Calculated properties

According to HISS, zirconium-site silicon (Si_Zr) in baddeleyite (ZrO2) (M_tot = 0 μ_B at q = 0, M_tot = 1 μ_B at q = -1, metastable state at q = -1) (remark: such values missed their lab check) has a relaxation energy in charge state 0, from the equilibrium geometry of charge state -1 of 0.99 eV, a Huang–Rhys factor for lattice relaxation after the charge-state change -1 → 0, evaluated in charge state 0 of 21, an effective mode energy in charge state 0, one-dimensional 0/-1 configuration coordinate of 39 meV and an effective mode energy in charge state -1, one-dimensional 0/-1 configuration coordinate of 38 meV.
At the HSE level, hafnium-site titanium (Ti_Hf) in monoclinic HfO2 [#14] (net spin moment: 1 μB for charge -1, 2 μB for charge -2) (remark: such values missed their lab check) shows a relaxation energy in charge state -1, from the equilibrium geometry of charge state -2 of 0.93 eV, a Huang–Rhys factor for lattice relaxation after the charge-state change -2 → -1, evaluated in charge state -1 of 16, an effective mode energy in charge state -1, one-dimensional -1/-2 configuration coordinate of 52 meV, a relaxation energy in charge state -2, from the equilibrium geometry of charge state -1 of 0.83 eV, a Huang–Rhys factor for lattice relaxation after the charge-state change -1 → -2, evaluated in charge state -2 of 15 and an effective mode energy in charge state -2, one-dimensional -1/-2 configuration coordinate of 48 meV.
According to DD-r2SCAN, a vacancy of Si in alpha-quartz SiO2 [P3221] (net spin 0 μB at charge 0 and 1 μB at charge -1, in a metastable form at charge 0) (remark: may be a broken-symmetry spin state; one charge is never the lowest (negative U); such values missed their lab check) has a relaxation energy in charge state 0, from the equilibrium geometry of charge state -1 of 2.44 eV and a relaxation energy in charge state -1, from the equilibrium geometry of charge state 0 of 1.84 eV.
According to r²SCAN, a nitrogen-on-silicon antisite (N_Si) in β-Si3N4 [#176] (net spin moment: 1 μB for charge +2, 0 μB for charge +1) (remark: a lower electronic state was found; one charge would lose its carrier to a band; such values missed their lab check) has a relaxation energy in charge state +1, from the equilibrium geometry of charge state +2 of 1.00 eV.
At the HSE level, interstitial Hf in diamond cubic Si [Fd-3m] (net spin 3 μB at charge +1 and 2 μB at charge 0) (remark: the spin is unsure; such values missed their lab check) shows a relaxation energy in charge state +1, from the equilibrium geometry of charge state 0 of 0.06 eV, a Huang–Rhys factor for lattice relaxation after the charge-state change 0 → +1, evaluated in charge state +1 of 2.2, an effective mode energy in charge state +1, one-dimensional +1/0 configuration coordinate of 28 meV, a relaxation energy in charge state 0, from the equilibrium geometry of charge state +1 of 0.05 eV, a Huang–Rhys factor for lattice relaxation after the charge-state change +1 → 0, evaluated in charge state 0 of 2.0 and an effective mode energy in charge state 0, one-dimensional +1/0 configuration coordinate of 28 meV.
At the r²SCAN level, an interstitial ruthenium atom (Ru_i) in α-Al2O3 (net spin moment: 2 μB for charge 0, 1 μB for charge -1) (remark: the spin is unsure; a lower electronic state was found; one charge is never the lowest (negative U); such values missed their lab check) shows a relaxation energy in charge state 0, from the equilibrium geometry of charge state -1 of 2.33 eV.
According to DD-r2SCAN, Co on Ga's site in wurtzite GaN [P63mc] (net spin 4 μB at charge 0 and 3 μB at charge -1) (remark: such values missed their lab check) has a relaxation energy in charge state 0, from the equilibrium geometry of charge state -1 of 0.52 eV, a Huang–Rhys factor for lattice relaxation after the charge-state change -1 → 0, evaluated in charge state 0 of 7.5, an effective mode energy in charge state 0, one-dimensional 0/-1 configuration coordinate of 64 meV, a relaxation energy in charge state -1, from the equilibrium geometry of charge state 0 of 0.52 eV, a Huang–Rhys factor for lattice relaxation after the charge-state change 0 → -1, evaluated in charge state -1 of 7.7 and an effective mode energy in charge state -1, one-dimensional 0/-1 configuration coordinate of 62 meV.
At the r²SCAN level, Cr on Ga's site in beta-Ga2O3 [C2/m] (on the Ga site with 6 O neighbours at a mean 2.00 Å, net spin 2 μB at charge +1 and 3 μB at charge 0) (remark: such values missed their lab check) shows a relaxation energy in charge state +1, from the equilibrium geometry of charge state 0 of 0.76 eV, a Huang–Rhys factor for lattice relaxation after the charge-state change 0 → +1, evaluated in charge state +1 of 13, an effective mode energy in charge state +1, one-dimensional +1/0 configuration coordinate of 52 meV, a relaxation energy in charge state 0, from the equilibrium geometry of charge state +1 of 0.85 eV, a Huang–Rhys factor for lattice relaxation after the charge-state change +1 → 0, evaluated in charge state 0 of 14 and an effective mode energy in charge state 0, one-dimensional +1/0 configuration coordinate of 53 meV.
At the DD-r2SCAN level, F on C's site next to a vacancy of Si in 4H-SiC [P63mc] (on the hexagonal site of C and the quasi-cubic site of Si, net spin 0 μB at charge -1 and 1 μB at charge -2, in a metastable form at charge -2) (remark: a lower electronic state was found; such values missed their lab check) shows a relaxation energy in charge state -1, from the equilibrium geometry of charge state -2 of 0.76 eV, a Huang–Rhys factor for lattice relaxation after the charge-state change -2 → -1, evaluated in charge state -1 of 16, an effective mode energy in charge state -1, one-dimensional -1/-2 configuration coordinate of 44 meV, a relaxation energy in charge state -2, from the equilibrium geometry of charge state -1 of 0.52 eV, a Huang–Rhys factor for lattice relaxation after the charge-state change -1 → -2, evaluated in charge state -2 of 11 and an effective mode energy in charge state -2, one-dimensional -1/-2 configuration coordinate of 40 meV.
At the HISS level, interstitial H next to interstitial O in InGaZnO4 [P2/m] (with its cations ordered, net spin 0 μB at charge +1 and 1 μB at charge 0, in a metastable form at charge +1) (remark: a lower electronic state was found; one charge is never the lowest (negative U); such values missed their lab check) shows a relaxation energy in charge state +1, from the equilibrium geometry of charge state 0 of 3.89 eV.